Simulation summary

Compound & Symmetry & Case & Theory & Remark & Result \\
\hline
ZrMoSi & Pnma & - & PET-OMat-S (machine-learned potential) & - & mean atomic volume 17 Å3/atom \\
Nb3Mo2CrC2N4 & Cm & - & r²SCAN+rVV10 & - & density of states within about 0.4 eV of the Fermi energy 0.356 states/eV per atom \\
NiPd5 & C2/m & on the lattice of PtPd5 & DFT (r2SCAN) & doubtful & density of states within about 0.2 eV of the Fermi energy 1.304 states/eV per atom; near-E_F spin polarization -74.43 % \\
MnNi7 & Cmmm & on the lattice of MnPd7 & DFT (PBEsol) & - & density of states within about 0.2 eV of the Fermi energy 1.694 states/eV per atom; near-E_F spin polarization -76.99 %; maximum spin magnetic moment on a single atom 3.810 μ_B; E_MCA (positive: easy axis, negative: easy plane) -0.063 meV/atom; magnetocrystalline anisotropy constant K (K > 0 for an easy axis) -0.702 MJ/m³; element-resolved orbital moment for the most magnetic element 0.014 μ_B \\
HfZrTaSe6 & R3 & - & r²SCAN+D3(BJ) & - & mean atomic volume 24 Å3/atom \\
Rh3Ir & P63/mmc & - & DFT (r2SCAN) & - & density of states within about 0.2 eV of the Fermi energy 1.447 states/eV per atom \\
Hg2BeTe3 & I4/mmm & - & hybrid DFT (HSE06) & - & mean atomic volume 25 Å3/atom \\
RbIBr6 & R-3m & - & DFT (r2SCAN) & doubtful: two programs disagree under PBEsol & reflectance (589 nm) 48.02 %; imaginary refractive index (589 nm) 2.529 \\
NiAs-type IrSn & P63/mmc & -0.75% biaxial strain in the (11-20) plane & DFT (LDA) & - & density of states within about 0.2 eV of the Fermi energy 0.412 states/eV per atom; ⟨v_F⟩ 7.439 10⁵ m/s; energy difference ΔE with respect to the unstrained lattice 1.556 meV/atom; direction-averaged in-plane stress σ_ip (positive for tension) -1.630 GPa \\
Be2Mg3Se2Te3 & R3m & +1% equibiaxial strain in (0001) & B3LYP & - & calculated lowest direct bandgap 2.793 eV \\
Cu4Cd2HfSnS8 & Amm2 & under uniaxial strain of +1.6% in the [100] direction & hybrid DFT (HSE06) & - & calculated bandgap 1.6 eV \\
V2WSiGe5 & P1 & under uniaxial strain of -3.6% in the [010] direction & hybrid DFT (HSE06) & - & mean atomic volume 14 Å3/atom \\